Computed values

At the r²SCAN level, monoclinic ZrO₂ (P2₁/c, No. 14) (baddeleyite cell with a < b < c and β = 99°, tensile strain along [001] under uniaxial-stress conditions) shows a transverse strain (along [010], at 8.1% tensile strain) of -2.8 %.

At the r²SCAN level, an O atom (bonded to 3 Ga at 1.83 to 1.87 Å) in Ga₂O₃ in the amorphous phase (pristine structure from quench run 5) (remark: such values missed their lab check; a learned potential made the glass) shows a quadrupole coupling C_Q of ¹⁷O of 6.39 MHz and a field-gradient asymmetry η of 0.51.

According to r²SCAN, an O atom (bonded to 3 In and 1 Zn at 2.09 to 2.23 Å) in amorphous InGaZnO_x (In/Ga/Zn molar ratio 3/2/1) (pristine structure from quench run 5) (remark: such values missed their lab check; a learned potential made the glass) has a quadrupole coupling C_Q of ¹⁷O of 1.98 MHz and a field-gradient asymmetry η of 0.43.

At the HISS level, V_O in a-Sn-Zn-O (Sn:Zn = 1:1) (EF = E_CBM, μ = ½E(O₂)) (remark: a learned potential made the glass; not checked against measurements) shows a standard deviation over sites of the formation energy (charge +2) of 0.76 eV.

According to r2SCAN+rVV10, the reaction GeCl2(g) + Cl* → GeCl3* (insertion in a surface bond) at a surface Ge atom on chlorine-covered germanium (001) 2×1 surface (surface cell area 2.56 nm²) has a zero-point correction to the activation barrier (from the adsorbed state) of 0.00 eV, a zero-point correction to the transition-state energy (relative to the separated reactants) of 0.02 eV, a zero-point correction to the adsorption energy before reaction of 0.01 eV and a zero-point correction to the reaction energy (from the separated reactants to the product) of 0.05 eV.

At the optB88-vdW//rev-vdW-DF2 level, CH₃CH(CH₃)OH on acac-precovered Ir(111) (3.1 acac/nm²) (1.61 nm² cell, acac: acetylacetonate) (remark: the same calculation in rev-vdW-DF2 missed its lab check on clean surfaces; the layer has a lower arrangement that the search missed; the search may have missed a lower arrangement of the layer) shows an adsorption energy (negative if bound) of -0.55 eV.

According to RPBE ΔSCF on r2SCAN+rVV10 geometries, an N atom (in C12H31MoN4, which has no bond to the surface; bonded to 2 C and Mo) of reacted Mo(NtBu)2(NMe2)2 (turned into C12H31MoN4 (with H from the slab, with no bond to the surface)) on Ru(0001) slab with H adatoms in threefold fcc sites at full monolayer coverage (0.63 nm⁻² coverage) (remark: its lab check passed, but had no case like this; other products may be lower; a charge-transfer final state, so the main line may lie higher) has a core-level N 1s binding energy (from the Fermi level, calibrated to one measured line) of 398.80 eV.

At the r²SCAN level, substitutional V on the Al site at a pure-edge threading dislocation (b = a) in hexagonal AlN (P6₃mc, No. 186) (Burgers vector 1/3⟨11-20⟩, line along [0001], glide plane (1-100), core structure: 4 ring, one defect per 10.0 Å of line) (remark: this method missed its lab check in Si; the clean core has a lower form, which was corrected for) shows a binding energy to the dislocation (positive if they attract, Fermi level 0.56 eV above the valence band) of 1.18 eV and a binding energy to the dislocation (positive if they attract, Fermi level 3.09 eV above the valence band) of 1.61 eV.

According to PBE0-D3(BJ)//ωB97X-D3(BJ), the gas-phase dissociative ionization e⁻ + ScCl2(NEt2) → ScCl2 + NEt2⁺ (rearranged) + 2 e⁻ (remark: not checked against measurements) has a thermochemical threshold energy at 0 K of 9.05 eV.

At the PBEsol ΔSCF on HSE06 geometries level, an N atom (bonded to 2 Si at 1.62 to 1.65 Å with an angle of 135°; 3.4 Å from the defect's centre; 2.6 Å into the amorphous Si3N4 from the interface) at a Si dangling bond (backed by two N and one O) with As in place of the Si (charge -1; spin moment 1 μB; 0.1 Å into the amorphous Si3N4 from the interface) in a stack of SiO₂/Si₃N₄ interface (remark: atoms' shifts narrowly missed their lab check; one small model of the interface; the mean of any spin-split line) shows a core-level N 1s binding-energy shift (relative to the same atom without the defect) of -2.35 eV.

At the r²SCAN level, the recoil ejection of Mo from the surface of bare Mo(100) surface (θ = 0° kick along the outward normal to the uppermost atom (Mo, 9 Mo-Mo bonds), 0.79 nm² cell, 0 K) shows a mean length of its Mo-Mo bonds to the surface (before the kick) of 2.92 Å, a Bader charge of the kicked Mo (before the kick) of -0.09 e and a mean Bader charge of the Mo bonded to it (before the kick) of -0.02 e.

According to RPBE, As on N's site next to a vacancy of N in θ-TaN (P-6m2) (in the lowest form on its migration path) (remark: a doubtful electronic state; not checked against measurements) has a local moment on the solute of 0.0 μB and a change in the total moment from the defect of 0.0 μB.

According to HSE06 ΔSCF on r2SCAN geometries, As_Ga in zinc-blende GaP (charge +2, atom: As with 4 P at 2.35 Å, part of the defect) (remark: such values missed their lab check; metastable, as the same atoms form a lower defect; one k-point can split like atoms by about 0.3 eV) has a core-level As 3d binding-energy shift (relative to As on Ga's site at charge 0) of 2.01 eV.

According to r2SCAN on HSE06 geometries, the (Hᵢ + N_B) complex in h-BN (at the measured lattice, charge 0, spin 1/2, about Cs symmetry, nucleus: N with 1 N at 1.40 Å and 2 B at 1.44 to 1.48 Å, 1.4 Å from the atom with the most spin, mean of 2 alike) (remark: in a test radical the isotropic part was over 25% off the all-electron value) has an isotropic ¹⁴N hyperfine coupling a of 1.72 MHz and an axial ¹⁴N hyperfine coupling b (A∥ = a + 2b) of 3.56 MHz.

At the HSE level, a regular Hf–O bond near the HfO₂/Ge(001) interface (1.8 Å into the amorphous HfO2 from interface 1, the upper (001) face of Ge against HfO2, total charge 0, reaction: among the atoms of Hf-O + H2O, a step that breaks Ge-Ge, O-Hf, O-Hf, Hf-O and O-H and forms Ge-O, Hf-O, Hf-O and O-H) (remark: one path at one site in one model; an end point may not be fully relaxed; the path dips below its start; not checked against measurements) shows an energy of the initial state relative to the neutral site alone and H2O in the gas of -0.40 eV.

At the transition-state theory on HSE06-D3(BJ)//r2SCAN+rVV10 with a ωB97M-V cluster correction level, the reaction O-WF5* + AcOH → O-WF4(OAc)* + HF (co-reactant's ligand exchange; following O-H* + WF6 → O-WF5* + HF; the grafted W is bonded to one O of the surface) on α-cristobalite SiO2(101) with 4.9 single silanols per nm² (1.63 nm² cell) (remark: r2SCAN+rVV10 missed its lab check on barriers; a lower path may exist) shows a log10 of the rate constant of crossing the barrier in s⁻¹ (from the adsorbed state, 300 °C) of 1.4 and a log10 of the rate constant of crossing the barrier in s⁻¹ (from the adsorbed state, 400 °C) of 2.9.